With DFT-PBEsol, we obtain for trigonal VTi2SiC4 (P3m1) (lattice parameters set to WTi2SiC4 values) an electronic density of states near the Fermi level (within about 0.2 eV) of 0.450 states/eV per atom.
Calculations on PdCuIn4 (P4/mmm) with DFT-HSE06 (remark: doubtful) yield an electronic density of states near the Fermi level (within about 0.2 eV) of 0.279 states/eV per atom.
With LAK, we obtain for orthorhombic Mn2FeNi (Pmm2) (2 GPa) an electronic density of states near the Fermi level (within about 0.2 eV) of 1.063 states/eV per atom and an average Fermi velocity of 2.235 10⁵ m/s.
Calculations on orthorhombic Al3Ni2 (Immm) (under biaxial strain of -2% in the (100) plane) with DFT-HSE06 (remark: doubtful: it relaxed to a cell whose proportions differ from the given one's by over 8%) yield an electronic density of states near the Fermi level (within about 0.2 eV) of 0.265 states/eV per atom, a strain energy of 5.536 meV/atom and a mean in-plane stress (negative in compression) of -3.607 GPa.
With vdW-DF3-opt2, we obtain for tetragonal PdAuIn2 (P4/mmm) (15 GPa) an electronic density of states near the Fermi level (within about 0.2 eV) of 0.236 states/eV per atom and an average Fermi velocity of 11.52 10⁵ m/s.
With DFT-PBEsol, we obtain for cubic TaNbVW (F-43m) an electronic density of states near the Fermi level (within about 0.2 eV) of 1.170 states/eV per atom, an average Fermi velocity of 5.206 10⁵ m/s, an isotropic shear modulus μ (Hill approximation) of 61.15 GPa, a Young's modulus E in the Hill approximation of 168.1 GPa, an elastic constant C11 of 331.3 GPa and an elastic constant C12 of 169.2 GPa.
With DFT-HSE06, we obtain for monoclinic Cu4AgIn (C2/m) (lattice parameters set to Au4AgIn values) an electronic density of states near the Fermi level (within about 0.2 eV) of 0.268 states/eV per atom.
Calculations on tetragonal GaRh3 (I4/mmm) with r²SCAN+rVV10 yield an electronic density of states near the Fermi level (within about 0.2 eV) of 0.710 states/eV per atom and an average Fermi velocity of 2.415 10⁵ m/s.
Calculations on orthorhombic IrCoSi2 (Pmn2_1) with vdW-DF yield an electronic density of states near the Fermi level (within about 0.2 eV) of 0.397 states/eV per atom.
Calculations on Hf2Nb2CN3 (Pmmm) with DFT-r2SCAN yield an electronic density of states near the Fermi level (within about 0.2 eV) of 0.367 states/eV per atom.
With optB86b-vdW, we obtain for tetragonal RuPt2CuAl2 (P-4m2) an electronic density of states near the Fermi level (within about 0.2 eV) of 0.699 states/eV per atom.
With DFT-r2SCAN, we obtain for tetragonal ZnRh3 (I4/mmm) an electronic density of states near the Fermi level (within about 0.2 eV) of 0.679 states/eV per atom, an average Fermi velocity of 3.564 10⁵ m/s, an isotropically averaged Drude plasma energy of 4.471 eV, an intraband plasma frequency ωp (E ∥ ab) of 4.999 eV, a bare c-axis plasma frequency ωp,c of 3.160 eV and a ρ × λ (directional average) of 11.25 10⁻¹⁶ Ω m².
Calculations on tetragonal CaNiAsN (P4/nmm) with DFT-PBEsol yield an electronic density of states near the Fermi level (within about 0.2 eV) of 0.429 states/eV per atom, an isotropic shear modulus μ (Hill approximation) of 51.51 GPa, a Young's modulus E in the Hill approximation of 133.9 GPa, an elastic constant C11 of 156.4 GPa, an elastic constant C12 of 71.84 GPa and an elastic constant C13 of 84.39 GPa.
With DFT (LDA), we obtain for cubic Fe2CoSn (F-43m) an electronic density of states near the Fermi level (within about 0.2 eV) of 0.809 states/eV per atom, an average Fermi velocity of 3.203 10⁵ m/s, a spin polarization P close to the Fermi level of -42.25 % and a maximum site-projected spin moment of 2.831 Bohr magnetons.
With DFT (LDA), we obtain for GeSi7 (R3) an electronic density of states near the Fermi level (within about 0.2 eV) of 0.098 states/eV per atom.
With DFT (LDA), we obtain for orthorhombic Cu2Ir (Cmcm) an electronic density of states near the Fermi level (within about 0.2 eV) of 0.861 states/eV per atom.
Calculations on orthorhombic YCuZn (Cmcm) (lattice parameters set to YPdZn values) with BEEF-vdW yield an electronic density of states near the Fermi level (within about 0.2 eV) of 0.693 states/eV per atom.
With DFT-r2SCAN, we obtain for cubic ScNi5 (F-43m) an electronic density of states near the Fermi level (within about 0.2 eV) of 1.301 states/eV per atom.
With DFT-HSE06, we obtain for TiAl2 (P6222) (on the lattice of TiSi2) an electronic density of states near the Fermi level (within about 0.2 eV) of 0.782 states/eV per atom.
Calculations on tetragonal BaYSb (P4/nmm) with DFT (LDA) yield an electronic density of states near the Fermi level (within about 0.2 eV) of 1.525 states/eV per atom.
Calculations on hexagonal WNbGe2 (P-6m2) with vdW-DF3-opt2 yield an electronic density of states near the Fermi level (within about 0.2 eV) of 0.570 states/eV per atom and an average Fermi velocity of 3.966 10⁵ m/s.
Calculations on tetragonal Ta5Ni2 (I4/mmm) (lattice parameters set to Ta5Pd2 values) with DFT-r2SCAN yield an electronic density of states near the Fermi level (within about 0.2 eV) of 0.993 states/eV per atom.
With BEEF-vdW, we obtain for hexagonal NiSn (P6_3/mmc) an electronic density of states near the Fermi level (within about 0.2 eV) of 0.565 states/eV per atom and an average Fermi velocity of 6.725 10⁵ m/s.
Calculations on tetragonal Hf2TiSb (P4/mmm) with DFT-HSE06 yield an electronic density of states near the Fermi level (within about 0.2 eV) of 0.561 states/eV per atom, a spin polarization P close to the Fermi level of 26.93 % and a maximum site-projected spin moment of 1.391 Bohr magnetons.
With HISS+SOC, we obtain for tetragonal VTa2B2 (P4/mbm) (lattice parameters set to VMo2B2 values) an electronic density of states near the Fermi level (within about 0.2 eV) of 0.226 states/eV per atom.
Calculations on AgCuGa (P-6m2) with DFT-r2SCAN yield an electronic density of states near the Fermi level (within about 0.2 eV) of 0.265 states/eV per atom and an average Fermi velocity of 9.887 10⁵ m/s.
With DFT-r2SCAN, we obtain for orthorhombic CaSc2PdPt (Cmcm) an electronic density of states near the Fermi level (within about 0.2 eV) of 0.685 states/eV per atom.
With BEEF-vdW, we obtain for hexagonal VPtGa (P-62m) an electronic density of states near the Fermi level (within about 0.2 eV) of 0.988 states/eV per atom, a spin polarization P close to the Fermi level of 33.11 % and a maximum site-projected spin moment of 0.607 Bohr magnetons.
With DFT-HSE06, we obtain for tetragonal TiPt5P (P4/mmm) an electronic density of states near the Fermi level (within about 0.2 eV) of 0.407 states/eV per atom.
With DFT-HSE06, we obtain for orthorhombic GeTi3C3Sn (Amm2) an electronic density of states near the Fermi level (within about 0.2 eV) of 0.296 states/eV per atom.
Calculations on B20 PtAl with r²SCAN-L yield an electronic density of states near the Fermi level (within about 0.2 eV) of 0.221 states/eV per atom.
With DFT-HSE06, we obtain for tetragonal TaMnIr2 (I-4m2) (remark: not the ground state) an electronic density of states near the Fermi level (within about 0.2 eV) of 0.503 states/eV per atom, a spin polarization P close to the Fermi level of -18.28 %, an isotropic shear modulus μ (Hill approximation) of 78.53 GPa, a Young's modulus E in the Hill approximation of 213.2 GPa, an elastic constant C11 of 323.4 GPa and an elastic constant C12 of 279.0 GPa.